Simulation summary

Formula & Space group & Method & Remark & Result \\
\hline
Ag3Bi4S8 & C2/m, #12 & r²SCAN & - & reflectance (λ = 450 nm) 45 %; reflectance (λ = 550 nm) 43 %; reflectance (λ = 633 nm) 42 %; reflectance (λ = 650 nm) 42 % \\
Ta3Rh4Pd & Pmma, #51 & r²SCAN & - & imaginary dielectric function ε_2 (interband only) at 3 eV 22; imaginary dielectric function ε_2 (interband only) at 5 eV 13 \\
ordered Pd3In0.5Ga0.5 & P4/mmm, #123 & r²SCAN & - & main component V_zz of the EFG tensor at In 0.65 ×10²¹ V/m²; quadrupole asymmetry parameter for indium 0.00; abs(C_Q) for In 12.1 MHz; highest-frequency In NQR line 2.02 MHz; main component V_zz of the EFG tensor at Ga -0.32 ×10²¹ V/m²; quadrupole asymmetry parameter for gallium 0.00 \\
Cs3BiF6 & P2_1/c, #14 & r2SCAN shifted to the HSE06 gap + SOC & - & photon energy hν at the 1 per micron onset of direct absorption 5.40 eV; theoretical absorption edge offset above E_g 0.00 eV; photon energy hν at the 10 per micron onset of direct absorption 5.42 eV; optical absorption coefficient for vertical transitions at a wavelength of 589 nm 0.00 per μm; limiting efficiency of a 0.5-micrometre-thick solar cell based on the direct absorption spectrum 0.0 % \\
AcAu2In2 & I4/mmm, #139 & r²SCAN & - & real part ε_1 of the complex permittivity for 633 nm light -5.9; imaginary part of the dielectric constant at a wavelength of 633 nm 17 \\
BaSr5 & C2/m, #12 & r²SCAN & - & mean atomic volume 57.9 A^3/atom \\
ordered NaInTe0.5S1.5 & C2, #5 & r2SCAN+rVV10 shifted to the HSE06 gap & - & long-wavelength refractive index 2.22; ion-clamped dielectric constant 4.93; refractive index n (λ = 589 nm) 2.36; optical birefringence (λ → ∞) 0.108; optical anisotropy Δn (589 nm) 0.122; photon energy hν at the 1 per micron onset of direct absorption 2.82 eV \\
Sc2CoPt & P4/mmm, #123 & r²SCAN & - & real part ε_1 of the complex permittivity for 633 nm light -0.35; imaginary part of the dielectric constant at a wavelength of 633 nm 12 \\
NdNiGa & Pnma, #62 & r²SCAN & - & 5d orbital population per Nd atom (occupied states) 2.4; mean energy of the filled neodymium 5d states measured from the Fermi level -2.24 eV; 3d orbital population per Ni atom (occupied states) 8.8; mean energy of the filled nickel 3d states measured from the Fermi level -1.86 eV; 4s orbital population per Ga atom (occupied states) 1.2; mean energy of the filled gallium 4s states measured from the Fermi level -6.59 eV \\
LaAgAl3 & I-4m2, #119 & r²SCAN & - & mean atomic volume 21.1 A^3/atom \\
Y7Rh2S2 & Imm2, #44 & r²SCAN & - & hyperbolic bandwidth 0.00 eV; average interband ε₂ between 800 and 2500 nm 33 \\
La2Zr3Ge4 & P2_1/c, #14 & r²SCAN & - & mean atomic volume 22.6 A^3/atom \\
InTiVCl6 & C2/c & r2SCAN+U+rVV10 & - & conduction-band effective mass 15.00 mₑ \\
Y3WB7 & Cmcm & r²SCAN & - & ρλ along the worst axis 87.7 ×10⁻¹⁶ Ω m² \\
CaAgGa3 & Cmcm, #63 & r²SCAN & - & Bader volume averaged over Ca sites 14.8 Å^3; Bader volume averaged over Ag sites 24.5 Å^3; Bader volume averaged over Ga sites 20.3 Å^3 \\
CsOsTeO6 & Imma, #74 & r²SCAN & - & hull distance 0.0 meV per atom; cohesive energy 4.47 eV atom⁻¹; crystal density 6.83 g/cm³; DFT+SOC formation energy -1.336 eV atom⁻¹ \\
KPbPuCl6 & P42nm & r2SCAN+rVV10 & - & hull distance 84 meV per atom; cohesive energy 3.79 eV atom⁻¹; crystal density 3.94 g/cm³; DFT+SOC formation energy -2.005 eV atom⁻¹ \\
Cs4Mn3InCl12 & Im-3m, #229 & r2SCAN+U+rVV10 & - & main component V_zz of the EFG tensor at Cs 1.62 ×10²¹ V/m²; quadrupole asymmetry parameter for cesium 0.00; abs(C_Q) for Cs 0.135 MHz; highest-frequency Cs NQR line 0.029 MHz; main component V_zz of the EFG tensor at Mn -1.97 ×10²¹ V/m²; quadrupole asymmetry parameter for manganese 0.00 \\
CoRu3 & P6_3/mmc, #194 & r²SCAN & metallic, and in good metals electrons carry most of the heat & Pugh ratio (K/G) 1.86; longitudinal acoustic velocity 6.49 km s⁻¹; transverse acoustic velocity 3.63 km s⁻¹; average elastic wave velocity v_m 4.04 km s⁻¹; Debye characteristic temperature 515 K; amorphous limit of the lattice thermal conductivity 1.4 W/m·K \\
Ti2Mo2C3 & C2/m, #12 & r²SCAN & - & imaginary dielectric function ε_2 (interband only) at 3 eV 16; imaginary dielectric function ε_2 (interband only) at 5 eV 11 \\
C8H15AlN4O8P2 & P-1, #2 & r2SCAN+rVV10 shifted to the HSE06 gap & - & long-wavelength refractive index 1.61; ion-clamped dielectric constant 2.59; refractive index n (λ = 589 nm) 1.63; optical birefringence (λ → ∞) 0.163; optical anisotropy Δn (589 nm) 0.176; V-number 47 \\
Ca2Pt4AgGe3 & P-4m2 & r²SCAN & - & CIELAB lightness L* 80; a* -1; yellowness (b*) 15; C* value in CIELAB color space 15 \\
ordered SrAuSb0.5As0.5 & P-6m2, #187 & r2SCAN+rVV10 & - & ΔH_f -1.01 eV atom⁻¹ \\
ScMgZn2 & P6_3/mmc, #194 & r²SCAN & - & imaginary dielectric function ε_2 (interband only) at 0.5 eV 27; imaginary dielectric function ε_2 (interband only) at 0.75 eV 32; imaginary dielectric function ε_2 (interband only) at 1 eV 31; imaginary dielectric function ε_2 (interband only) at 1.25 eV 31; imaginary dielectric function ε_2 (interband only) at 1.5 eV 26; imaginary dielectric function ε_2 (interband only) at 2 eV 17 \\